Simulation summary

Compound	Functional	Remark	Result
P42/mnm TiO2(101) on C2/c ZnSiO3(100)	r²SCAN+rVV10	-	work per unit area to separate the interface into two free surfaces 1.38 J/m^2; minimum interfacial distance 1.92 Å; dipole potential step across the interface 1.48 eV
SrF2(110) [Fm-3m]/Ba2CaWO6(001) [I4/m] stack, lattice match 3	r²SCAN+rVV10	-	work per unit area to separate the interface into two free surfaces 0.803 J/m^2; minimum interfacial distance 2.18 Å; dipole potential step across the interface -0.474 eV
Al(110) [Fm-3m]/CuI(110) [F-43m] stack	r²SCAN+rVV10	this method failed a lab check: work of separation	work per unit area to separate the interface into two free surfaces 0.835 J/m^2
SiO2(001) [P41212]/ZrO2(100) [Pca21] stack	r²SCAN+rVV10	-	work per unit area to separate the interface into two free surfaces 3.12 J/m^2; minimum interfacial distance 1.64 Å; dipole potential step across the interface 1.41 eV
ZnTe(110) [F-43m]/CuGaTe2(110) [I-42d] stack	r²SCAN+rVV10	-	work per unit area to separate the interface into two free surfaces 0.909 J/m^2; minimum interfacial distance 2.54 Å; dipole potential step across the interface -0.0404 eV
InOF(101) [Fddd]/SrH2(011) [Pnma] stack	r²SCAN+rVV10	-	work per unit area to separate the interface into two free surfaces 1.70 J/m^2; minimum interfacial distance 1.80 Å; dipole potential step across the interface 1.34 eV
Bi2MoO6(110) [Pca21]/Bi2TeO6(110) [Cmce] stack	r²SCAN+rVV10	-	work per unit area to separate the interface into two free surfaces 1.90 J/m^2; minimum interfacial distance 1.99 Å; dipole potential step across the interface -0.574 eV
TaN-terminated Ta2N(11−21)/Re(0001) interface	r²SCAN+rVV10	-	reversible work per unit area to separate the interface into two free surfaces 4.71 J/m^2; work of adhesion W_ad (at most 2γ_metal) 4.71 J/m^2; contact angle θ 62.1 °; film–substrate separation 2.22 Å
Pm-3m ScRh3(110) on F-43m BeS(110)	r²SCAN+rVV10	this method failed a lab check: work of separation	work per unit area to separate the interface into two free surfaces 1.81 J/m^2
Rh(110) [Fm-3m]/TaIr3(110) [Pm-3m] stack, lattice match 3	r²SCAN+rVV10	-	work per unit area to separate the interface into two free surfaces 6.85 J/m^2; minimum interfacial distance 2.68 Å; Φ(Rh) − Φ(TaIr3) 0.472 eV
MgO(100) [Fm-3m]/NaMgAs(001) [P4/nmm] stack, lattice match 2	r²SCAN+rVV10	-	work per unit area to separate the interface into two free surfaces 0.449 J/m^2; minimum interfacial distance 2.40 Å; dipole potential step across the interface -0.0830 eV
BaF2(110) [Fm-3m]/As2Se3(010) [P21/c] stack	r²SCAN+rVV10	-	work per unit area to separate the interface into two free surfaces 0.374 J/m^2; minimum interfacial distance 2.86 Å; dipole potential step across the interface -0.701 eV